First-principles data

1. Sc9ZrAl2 in P4/mmm, No. 123, Ge_{Al} defect, substituted fraction x = 1/4: DFT-HSE06 substitution energy E_sub -0.5 eV